PBEsol gives neutral Vac_As (next to 3 Al and 1 In) in InAl3As4 (I212121) (32 atoms per supercell, pure elements as reference) a defect formation enthalpy ΔHf of 3.23 eV.
HSE06 gives Zr_Gd in hexagonal gadolinium(III) oxide (1 out of 12) (remark: doubtful) a total magnetization of the cell of 77 μB and a max. atomic spin moment ms of 6.854 μB.
PBEsol gives Ti2CrCoPt2Al2 (P-4m2) a lattice parameter a of 4.243 Å and a c lattice constant of 6.050 Å.
HSE12 gives KGaPo2(101) (I4/mcm) (film thickness 8.2 Å) an ionization energy of 5.04 eV.
LDA (VWN) gives Mg2LaPd (Cmcm) a calculated band gap of 0.00 eV.
r2SCAN+rVV10 predicts that Rh2Ni3(001) (Immm) (film thickness 6.4 Å) has a surface formation energy of 2.62 J/m^2.
HSE06 gives a (0001) slab of TaRh3 (≈11 Å thick, Rh → Cu substitution at the outermost Rh sites) a density of states within about 0.2 eV of the Fermi energy of 0.382 states/eV per atom.
PBEsol predicts that the (11-20) surface of iridium trioxide (IrO3) (R-3c) (film thickness 9.6 Å) has an E_vac − EF of 6.56 eV.